DFT results

the gas-phase ion-pair formation e⁻ + Sr(allyl)2 → Sr(allyl)⁺ + allyl⁻ + e⁻ was studied in B2GP-PLYP-D3(BJ)//ωB97X-D3(BJ) (remark: not checked against measurements), where its 0 K thermochemical threshold energy equals 6.94 eV. A Hᵢ center in Ge (net spin 1 μB at charge 0 and 0 μB at charge -1, in a metastable form at charge 0) was studied in HISS (remark: one charge is never the lowest (negative U); such barriers missed their lab check, and real ones can be far lower), where its Marcus barrier for electron capture in charge state 0 equals 0.56 eV and its Marcus barrier for hole capture in charge state -1 equals 0.00 eV. Within harmonic transition-state theory on RPBE//rev-vdW-DF2, the surface reaction CH₂CHCCH_ads → CHCHCCH_ads + H_ads on single-crystal Mo(110) is found to have a 200 °C forward rate constant, log10(k/s⁻¹) of 8.7, a 300 °C forward rate constant, log10(k/s⁻¹) of 9.5, a 400 °C forward rate constant, log10(k/s⁻¹) of 10.1, a log10(k_rev/s⁻¹) at 300 °C, per site at unit coverages of 6.0 and a base-10 logarithm of the reactive sticking coefficient at 300 °C of 0.0. Fd-3m Si_(1−x)Ga_x with x = 1.56% (7.7×10²⁰ substitutional Ga atoms per cm³) (periodic array of neutral dopants, at the undoped r2SCAN lattice, no spin-orbit coupling) was studied in TASK on r²SCAN geometries (remark: the same calculation in HSE06 missed its lab check), where its hole optical mass equals 0.334 m_e and its plasma energy E_p without background dielectric screening equals 1.79 eV. Within r²SCAN, cleavage along a (111) plane doped with Ge at Ag sites in Ag (Fm-3m) (3.42 Ge per nm² or 1 per 4 primitive cells of the plane, neutral cell, cut between atomic planes 2.37 Å apart, with Ge in the crystal before cleaving) is found to have a Ge Bader charge of 0.01 e, a minimum Ge-Ag distance of 2.903 Å and an elongation along the sheet normal of 0.01 Å. the gas-phase reaction Ga(OSiMe3)3 → Ga(OSiMe3)2 + OSiMe3 was studied in PBE0-D3(BJ) (remark: not checked against measurements), where its bond dissociation enthalpy at 298 K equals 431.3 kJ/mol and its reaction entropy at 298 K and 1 bar equals 213 J/(mol K). Within ωB97M-V//r²SCAN+rVV10, 3-hexyne adsorbed on AlN(0001), with NH2 on three in four of the top Al atoms and NH3 on the rest (1.00 nm² cell) (remark: not checked against measurements; the polar slab has an unscreened field) is found to have a molecular adsorption energy, E(surface + molecule) − E(surface) − E(molecule) of -0.60 eV. Within RPBE, SiO2 (P3121) (α-quartz structure, in compression along [0001], other stresses relaxed) (remark: past the first instability in r2SCAN) is found to have a true stress in compression at 14% strain of 11.8 GPa, a true stress in compression at 16% strain of 12.9 GPa, a true stress in compression at 18% strain of 13.8 GPa, a true stress in compression at 20% strain of 14.3 GPa and a true stress in compression at 22% strain of 14.6 GPa.